Calculated properties

| formula | method | remark | result |
|---|---|---|---|
| cubic InP(111)B with a cubic SrF₂(111) overlayer, lattice match 2 | r²SCAN+rVV10 | - | W_sep 0.469 J/m²; minimum interfacial distance 2.38 angstrom; interface dipole Δ -1.01 eV |
| TiO₂(110) [P4₂/mnm] with a trigonal PtS₂(0001) overlayer, lattice match 2 | r²SCAN+rVV10 | - | W_sep 0.301 J/m²; minimum interfacial distance 2.94 angstrom; interface dipole Δ 0.0996 eV |
| cubic GaP(110) with a tetragonal Hf₃Te₂(001) overlayer | r²SCAN+rVV10 | this method failed a lab check: work of separation | W_sep 0.325 J/m² |
| tetragonal YPO₄(100) with a tetragonal TaP(101) overlayer | r²SCAN+rVV10 | this method failed a lab check: work of separation | W_sep 1.36 J/m² |
| kesterite Cu₂ZnGeTe₄(001) with a mullite-type Bi₂Al₄O₉(100) overlayer | r²SCAN+rVV10 | - | W_sep 0.721 J/m²; minimum interfacial distance 1.80 angstrom; interface dipole Δ -1.88 eV |
| tetragonal BaWO₄(001) with a tetragonal InGaAs₂(001) [zincblende (100)] overlayer | r²SCAN+rVV10 | - | W_sep 0.728 J/m²; minimum interfacial distance 2.10 angstrom; interface dipole Δ 1.35 eV |
| tetragonal CoPt(101) with a hexagonal Mg(0001) overlayer | r²SCAN+rVV10 | - | W_sep 3.00 J/m²; minimum interfacial distance 2.49 angstrom; Φ(Mg) − Φ(CoPt) -1.28 eV |
| hexagonal WB₂(0001) with a fcc Ag(111) overlayer, lattice match 2 | r²SCAN+rVV10 | - | W_sep 3.56 J/m²; minimum interfacial distance 2.89 angstrom; Φ(Ag) − Φ(WB₂) -0.563 eV |
| I4/mcm Ta5Si3(211) on Fm-3m Cu(100), fit 2 | r²SCAN+rVV10 | - | W_sep 3.72 J/m²; minimum interfacial distance 2.28 angstrom; Φ(Ta₅Si₃) − Φ(Cu) -0.125 eV |
| Fm-3m Co(111) on Fm-3m Au(111) | r²SCAN+rVV10 | - | W_sep 3.06 J/m²; minimum interfacial distance 2.51 angstrom; Φ(Co) − Φ(Au) -0.170 eV |
| cubic Si(110) with a CaFe2O4-type SrIn₂O₄(001) overlayer, lattice match 3 | r²SCAN+rVV10 | - | W_sep 1.93 J/m²; minimum interfacial distance 1.71 angstrom; interface dipole Δ -1.77 eV |
| Im-3m Na(110) on Pm-3m CoAl(110) | r²SCAN+rVV10 | - | W_sep 1.41 J/m²; minimum interfacial distance 2.75 angstrom; Φ(Na) − Φ(CoAl) -2.12 eV |
| Ruddlesden-Popper Ca₃Ti₂O₇(100) with a fcc Al(100) overlayer | r²SCAN+rVV10 | this method failed a lab check: work of separation | W_sep 1.53 J/m² |
| hexagonal AlN(112̄0) with a cubic GaP(110) overlayer | r²SCAN+rVV10 | - | W_sep 1.21 J/m²; minimum interfacial distance 1.82 angstrom; interface dipole Δ 0.990 eV |
| orthorhombic LaYO₃(001) with a cubic RbBr(110) overlayer, lattice match 2 | r²SCAN+rVV10 | - | W_sep 0.488 J/m²; minimum interfacial distance 2.88 angstrom; interface dipole Δ -0.913 eV |
| tetragonal BAsO₄(100) with a cubic ZnSe(110) overlayer | r²SCAN+rVV10 | - | W_sep 0.143 J/m²; minimum interfacial distance 2.26 angstrom; interface dipole Δ 0.246 eV |